Pt$_2$RbGe$_2$ (No. 139) / DFT (PBE) / theoretical E$_{gap}$: 0.00 eV